beta-Si3N4 (0001) surface bearing 6.0 NH2 and 6.0 NH per nm², etch step (*N)2SiF2 + HCl(g) → (*N)SiClF2 + *NH (HCl breaking the Si-N back bond; once the site has reacted with 1 HF; the site also has a dative bond to *NH2), 1.50 nm² cell by transition-state theory on RPBE//r²SCAN+rVV10 (remark: r2SCAN+rVV10 missed its lab check on barriers; a higher saddle may lie on the way; a lower path may exist) => log10 of the rate of crossing the barrier in s⁻¹ (from the gas at 1 Torr, per free site, 250 °C) -27.2, log10 of the rate of crossing the barrier in s⁻¹ (from the gas at 1 Torr, per free site, 600 °C) -15.5, log10 of the rate constant of crossing the barrier in s⁻¹ (from the adsorbed state, 25 °C) -45.9, log10 of the rate constant of crossing the barrier in s⁻¹ (from the adsorbed state, 250 °C) -20.9, log10 of the rate constant of crossing the barrier in s⁻¹ (from the adsorbed state, 600 °C) -7.5
Si(110), with one H on each top Si atom, etch step (*Si)(*SiH)2Si• + CHF3(g) → (*Si)(*SiH)2SiF + CHF2(g) (the dangling bond taking F from CHF3), 1.25 nm² cell by transition-state theory on HSE06-D3(BJ)//r²SCAN+rVV10 with a CCSD(T) cluster correction (remark: this method missed its lab check on barriers; semilocal DFT tends to lower or remove radicals' barriers) => log10 of the rate of crossing the barrier in s⁻¹ (from the gas at 1 Torr, per free site, 25 °C) -22.8, log10 of the rate of crossing the barrier in s⁻¹ (from the gas at 1 Torr, per free site, 250 °C) -11.6, log10 of the rate of crossing the barrier in s⁻¹ (from the gas at 1 Torr, per free site, 600 °C) -5.4, log10 of the rate constant of crossing the barrier in s⁻¹ (from the adsorbed state, 25 °C) -14.3
SiO2(0001) (α-quartz, bare, siloxane termination), reaction WF6 → WF5* + F* (dissociative adsorption), 1.44 nm² cell by transition-state theory on r²SCAN+rVV10 (remark: this method missed its lab check on barriers; may be largely strain) => log10 of the rate of crossing the barrier in s⁻¹ (from the gas at 1 Torr, per free site, 100 °C) -30.4, log10 of the rate of crossing the barrier in s⁻¹ (from the gas at 1 Torr, per free site, 200 °C) -23.8, log10 of the rate of crossing the barrier in s⁻¹ (from the gas at 1 Torr, per free site, 300 °C) -19.5, log10 of the rate of crossing the barrier in s⁻¹ (from the gas at 1 Torr, per free site, 400 °C) -16.4, log10 of the rate constant of crossing the barrier in s⁻¹ (from the adsorbed state, 100 °C) -22.7, log10 of the rate constant of crossing the barrier in s⁻¹ (from the adsorbed state, 200 °C) -15.5
GaSb(110) clean surface, reaction As(CH3)3(g) → As(CH3)2* + CH3* (dissociative adsorption; As(CH3)2 goes to the Sb atom and CH3 to the Ga atom) at two bonded surface atoms (bare Ga and bare Sb), 1.58 nm² cell by transition-state theory on rev-vdW-DF2//r²SCAN+rVV10 (remark: r2SCAN+rVV10 missed its lab check on barriers; a lower path may exist; one fragment hasn't reached its own site) => log10 of the rate of crossing the barrier in s⁻¹ (from the gas at 1 Torr, per free site, 400 °C) -8.3, log10 of the rate of crossing the barrier in s⁻¹ (from the gas at 1 Torr, per free site, 550 °C) -6.5, log10 of the rate of crossing the barrier in s⁻¹ (from the gas at 1 Torr, per free site, 700 °C) -5.3, log10 of the rate constant of crossing the barrier in s⁻¹ (from the adsorbed state, 400 °C) -2.2, log10 of the rate constant of crossing the barrier in s⁻¹ (from the adsorbed state, 550 °C) 0.5, log10 of the rate constant of crossing the barrier in s⁻¹ (from the adsorbed state, 700 °C) 2.4
H-covered Ge(001)-2×1, reaction GeH3SiH3(g) + H* → SiH3* + GeH4(g) (exchange with a surface group; the molecule's Si atom gives one of its own H atoms to the leaving group, and takes the surface's) at a surface Ge atom, 2.56 nm² cell by transition-state theory on r²SCAN+rVV10 (remark: not checked against measurements; a higher saddle may lie on the way; a lower path may exist) => log10 of the rate of crossing the barrier in s⁻¹ (from the gas at 1 Torr, per free site, 300 °C) -15.9, log10 of the rate of crossing the barrier in s⁻¹ (from the gas at 1 Torr, per free site, 400 °C) -13.0, log10 of the rate of crossing the barrier in s⁻¹ (from the gas at 1 Torr, per free site, 500 °C) -10.9, log10 of the rate constant of crossing the barrier in s⁻¹ (from the adsorbed state, 300 °C) -7.6, log10 of the rate constant of crossing the barrier in s⁻¹ (from the adsorbed state, 400 °C) -4.4, log10 of the rate constant of crossing the barrier in s⁻¹ (from the adsorbed state, 500 °C) -2.1
otherwise clean InN(10-10) surface, reaction Ga(CH3)3(g) + NH2* → NH(Ga(CH3)2)* + CH4(g) (exchange with a surface group; the two bonds swap partners) at a surface In atom, a neighbouring N bears H, 1.61 nm² cell by transition-state theory on rev-vdW-DF2//r²SCAN+rVV10 (remark: not checked against measurements; a barrierless path may exist; a higher saddle may lie on the way; a lower path may exist; the surface rearranged as it relaxed) => log10 of the rate of crossing the barrier in s⁻¹ (from the gas at 1 Torr, per free site, 400 °C) -3.6, log10 of the rate of crossing the barrier in s⁻¹ (from the gas at 1 Torr, per free site, 550 °C) -2.8, log10 of the rate of crossing the barrier in s⁻¹ (from the gas at 1 Torr, per free site, 700 °C) -2.3, log10 of the rate constant of crossing the barrier in s⁻¹ (from the adsorbed state, 400 °C) -1.6, log10 of the rate constant of crossing the barrier in s⁻¹ (from the adsorbed state, 550 °C) 1.3, log10 of the rate constant of crossing the barrier in s⁻¹ (from the adsorbed state, 700 °C) 3.2
(001) SnF4 surface, ligand transfer F* + GeCl4 → Cl* + GeFCl3, which hands Cl to a top Sn atom (originally bonded to 6 F), 1.65 nm² cell by transition-state theory on r²SCAN+rVV10 (remark: this method missed its lab check on barriers) => log10 of the rate of crossing the barrier in s⁻¹ (from the gas at 1 Torr, per free site, 150 °C) -6.6, log10 of the rate of crossing the barrier in s⁻¹ (from the gas at 1 Torr, per free site, 250 °C) -5.2, log10 of the rate of crossing the barrier in s⁻¹ (from the gas at 1 Torr, per free site, 350 °C) -4.3, log10 of the rate constant of crossing the barrier in s⁻¹ (from the adsorbed state, 150 °C) 0.7, log10 of the rate constant of crossing the barrier in s⁻¹ (from the adsorbed state, 250 °C) 2.8, log10 of the rate constant of crossing the barrier in s⁻¹ (from the adsorbed state, 350 °C) 4.2
hydroxylated rutile SnO2(110) with 4.7 terminal OH and 4.7 bridging OH per nm², reaction O-SnMe3* + H2O → O-SnMe2(OH)* + CH4 (co-reactant's ligand exchange; following O-H* + SnMe4 → O-SnMe3* + CH4; the grafted Sn is bonded to one O of the surface), 1.29 nm² cell by transition-state theory on rev-vdW-DF2//r²SCAN+rVV10 (remark: r2SCAN+rVV10 missed its lab check on barriers; other bonds change too; sensitive to the slab's thickness) => log10 of the rate of crossing the barrier in s⁻¹ (from the gas at 1 Torr, per free site, 100 °C) -8.7, log10 of the rate of crossing the barrier in s⁻¹ (from the gas at 1 Torr, per free site, 200 °C) -6.6, log10 of the rate of crossing the barrier in s⁻¹ (from the gas at 1 Torr, per free site, 300 °C) -5.2, log10 of the rate of crossing the barrier in s⁻¹ (from the gas at 1 Torr, per free site, 400 °C) -4.3, log10 of the rate constant of crossing the barrier in s⁻¹ (from the adsorbed state, 100 °C) -6.3, log10 of the rate constant of crossing the barrier in s⁻¹ (from the adsorbed state, 200 °C) -2.5
InP(110) clean surface, reaction GeH4(g) → GeH3* + H* (dissociative adsorption; GeH3 goes to the In atom and H to the P atom) at two bonded surface atoms (bare In and bare P), 1.47 nm² cell by transition-state theory on HSE06-D3(BJ)//r²SCAN+rVV10 (remark: r2SCAN+rVV10 missed its lab check on barriers) => log10 of the rate of crossing the barrier in s⁻¹ (from the gas at 1 Torr, per free site, 400 °C) -2.6, log10 of the rate of crossing the barrier in s⁻¹ (from the gas at 1 Torr, per free site, 550 °C) -1.4, log10 of the rate of crossing the barrier in s⁻¹ (from the gas at 1 Torr, per free site, 700 °C) -0.5, log10 of the rate constant of crossing the barrier in s⁻¹ (from the adsorbed state, 400 °C) 3.5, log10 of the rate constant of crossing the barrier in s⁻¹ (from the adsorbed state, 550 °C) 5.2, log10 of the rate constant of crossing the barrier in s⁻¹ (from the adsorbed state, 700 °C) 6.4
(001) face of fluorinated anatase TiO2 with a terminal F coverage of 4.7 per nm², etch step HF(g) → F (on 1 Ti) + H (on 1 O), with the surface's Ti-F formed (HF splitting its H-F bond, starting over Ti and O), 1.28 nm² cell by transition-state theory on ωB97M-V//r²SCAN+rVV10 (remark: not checked against measurements) => log10 of the rate of crossing the barrier in s⁻¹ (from the gas at 1 Torr, per free site, 600 °C) 4.4, log10 of the rate constant of crossing the barrier in s⁻¹ (from the adsorbed state, 25 °C) 11.6, log10 of the rate constant of crossing the barrier in s⁻¹ (from the adsorbed state, 250 °C) 11.9, log10 of the rate constant of crossing the barrier in s⁻¹ (from the adsorbed state, 600 °C) 12.1
otherwise clean GaAs(110) surface, reaction AsH3(g) + Cl* → AsH2* + HCl(g) (exchange with a surface group; the molecule's H atom bonds to the surface group's Cl atom, and the rest of the molecule stays on the surface) at a surface Ga atom, a neighbouring As bears H, 1.35 nm² cell by transition-state theory on RPBE//r²SCAN+rVV10 (remark: not checked against measurements; the barrier may be largely the molecule's release from another site) => log10 of the rate of crossing the barrier in s⁻¹ (from the gas at 1 Torr, per free site, 400 °C) -5.6, log10 of the rate of crossing the barrier in s⁻¹ (from the gas at 1 Torr, per free site, 550 °C) -4.1, log10 of the rate of crossing the barrier in s⁻¹ (from the gas at 1 Torr, per free site, 700 °C) -3.1
chlorine-terminated m-HfO2(-111) with a Cl surface density of 9.2 nm⁻², ligand transfer Cl* + Zn(CH3)2 → CH3* + ZnCl(CH3), which hands CH3 to a top Hf atom (originally bonded to 4 O and 3 Cl), 1.31 nm² cell by transition-state theory on r²SCAN+rVV10 (remark: this method missed its lab check on barriers; includes the strain of a crowded layer; the products lie above the transition state) => log10 of the rate of crossing the barrier in s⁻¹ (from the gas at 1 Torr, per free site, 150 °C) -6.5, log10 of the rate of crossing the barrier in s⁻¹ (from the gas at 1 Torr, per free site, 250 °C) -5.2, log10 of the rate of crossing the barrier in s⁻¹ (from the gas at 1 Torr, per free site, 350 °C) -4.2, log10 of the rate constant of crossing the barrier in s⁻¹ (from the adsorbed state, 150 °C) 0.4, log10 of the rate constant of crossing the barrier in s⁻¹ (from the adsorbed state, 250 °C) 2.5, log10 of the rate constant of crossing the barrier in s⁻¹ (from the adsorbed state, 350 °C) 3.9
hydrogen-covered AlN(000-1), reaction SiH2Cl2(g) + H* → SiH2Cl* + HCl(g) (exchange with a surface group; the molecule's Cl atom bonds to the surface group's H atom, and the rest of the molecule stays on the surface) at a surface N atom, H on three top atoms in four, 1.00 nm² cell by transition-state theory on rev-vdW-DF2//r²SCAN+rVV10 (remark: not checked against measurements; a higher saddle may lie on the way) => log10 of the rate of crossing the barrier in s⁻¹ (from the gas at 1 Torr, per free site, 1100 °C) -4.0, log10 of the rate of crossing the barrier in s⁻¹ (from the gas at 1 Torr, per free site, 1350 °C) -3.0, log10 of the rate of crossing the barrier in s⁻¹ (from the gas at 1 Torr, per free site, 1600 °C) -2.2, log10 of the rate constant of crossing the barrier in s⁻¹ (from the adsorbed state, 1100 °C) 2.8, log10 of the rate constant of crossing the barrier in s⁻¹ (from the adsorbed state, 1350 °C) 4.5, log10 of the rate constant of crossing the barrier in s⁻¹ (from the adsorbed state, 1600 °C) 5.8
hydroxylated monoclinic ZrO2(-111), with 4.5 bridging OH per nm², reaction O-Ti(OiPr)3* + H2O → O-Ti(OH)(OiPr)2* + iPrOH (co-reactant's ligand exchange; following O-H* + Ti(OiPr)4 → O-Ti(OiPr)3* + iPrOH; the grafted Ti is bonded to two O of the surface), 1.33 nm² cell by transition-state theory on HSE06-D3(BJ)//r²SCAN+rVV10 (remark: r2SCAN+rVV10 missed its lab check on barriers; the products lie above the transition state) => log10 of the rate of crossing the barrier in s⁻¹ (from the gas at 1 Torr, per free site, 100 °C) -1.1, log10 of the rate of crossing the barrier in s⁻¹ (from the gas at 1 Torr, per free site, 200 °C) -0.5, log10 of the rate of crossing the barrier in s⁻¹ (from the gas at 1 Torr, per free site, 300 °C) 0.0, log10 of the rate of crossing the barrier in s⁻¹ (from the gas at 1 Torr, per free site, 400 °C) 0.3, log10 of the rate constant of crossing the barrier in s⁻¹ (from the adsorbed state, 100 °C) 1.5, log10 of the rate constant of crossing the barrier in s⁻¹ (from the adsorbed state, 200 °C) 3.7
pristine (110) facet of rutile-phase GeO2, etch step *Ge + *OH + HCl(g) → *Ge-Cl + H2O(g) (HCl turning OH into H2O; once the site has reacted with 1 HCl), 1.07 nm² cell by transition-state theory on RPBE//r²SCAN+rVV10 (remark: not checked against measurements; sensitive to the slab's thickness; the products lie above the transition state) => log10 of the rate of crossing the barrier in s⁻¹ (from the gas at 1 Torr, per free site, 600 °C) 0.6
Si0.5Ge0.5(100)-2×1 with one H saturating the dangling bond of each dimer atom, etch step (*Ge)2(*SiH)Ge• + C2F6(g) → (*Ge)2(*SiH)GeF + CF3(CF2)(g) (the dangling bond taking F from C2F6), 1.22 nm² cell by transition-state theory on HSE06-D3(BJ)//r²SCAN+rVV10 (remark: this method missed its lab check on barriers; one random arrangement of the alloy; semilocal DFT tends to lower or remove radicals' barriers) => log10 of the rate of crossing the barrier in s⁻¹ (from the gas at 1 Torr, per free site, 25 °C) -20.4, log10 of the rate of crossing the barrier in s⁻¹ (from the gas at 1 Torr, per free site, 250 °C) -10.5, log10 of the rate of crossing the barrier in s⁻¹ (from the gas at 1 Torr, per free site, 600 °C) -5.0, log10 of the rate constant of crossing the barrier in s⁻¹ (from the adsorbed state, 25 °C) -12.0, log10 of the rate constant of crossing the barrier in s⁻¹ (from the adsorbed state, 250 °C) -1.2
clean (111) surface of Al, reaction SiHMe3 → SiMe3* + H* (dissociative adsorption), 1.10 nm² cell by transition-state theory on RPBE//r²SCAN+rVV10 (remark: r2SCAN+rVV10 missed its lab check on barriers) => log10 of the rate of crossing the barrier in s⁻¹ (from the gas at 1 Torr, per free site, 100 °C) -14.1, log10 of the rate of crossing the barrier in s⁻¹ (from the gas at 1 Torr, per free site, 200 °C) -10.8, log10 of the rate of crossing the barrier in s⁻¹ (from the gas at 1 Torr, per free site, 300 °C) -8.6, log10 of the rate of crossing the barrier in s⁻¹ (from the gas at 1 Torr, per free site, 400 °C) -7.1
clean (110) surface of InAs, reaction NH3 → NH2* + H* (dissociative adsorption), 1.57 nm² cell by transition-state theory on r²SCAN+rVV10 (remark: this method missed its lab check on barriers) => log10 of the rate of crossing the barrier in s⁻¹ (from the gas at 1 Torr, per free site, 300 °C) -4.9, log10 of the rate of crossing the barrier in s⁻¹ (from the gas at 1 Torr, per free site, 400 °C) -3.7, log10 of the rate constant of crossing the barrier in s⁻¹ (from the adsorbed state, 100 °C) -13.0, log10 of the rate constant of crossing the barrier in s⁻¹ (from the adsorbed state, 200 °C) -7.5, log10 of the rate constant of crossing the barrier in s⁻¹ (from the adsorbed state, 300 °C) -3.9, log10 of the rate constant of crossing the barrier in s⁻¹ (from the adsorbed state, 400 °C) -1.3
AlOF in the amorphous phase, ligand transfer F* + SiCl3(CH3) → Cl* + SiFCl2(CH3), which hands Cl to a top Al atom (originally bonded to 4 F and 2 O), 1.39 nm² cell by transition-state theory on ωB97M-V//r²SCAN+rVV10 (remark: r2SCAN+rVV10 missed its lab check on barriers; one site of one small amorphous model; the barrier may be largely the molecule's release from another site; the starting site has a lower form) => log10 of the rate of crossing the barrier in s⁻¹ (from the gas at 1 Torr, per free site, 150 °C) -4.8, log10 of the rate of crossing the barrier in s⁻¹ (from the gas at 1 Torr, per free site, 250 °C) -3.8, log10 of the rate of crossing the barrier in s⁻¹ (from the gas at 1 Torr, per free site, 350 °C) -3.1, log10 of the rate constant of crossing the barrier in s⁻¹ (from the adsorbed state, 150 °C) -0.1, log10 of the rate constant of crossing the barrier in s⁻¹ (from the adsorbed state, 250 °C) 2.2, log10 of the rate constant of crossing the barrier in s⁻¹ (from the adsorbed state, 350 °C) 3.8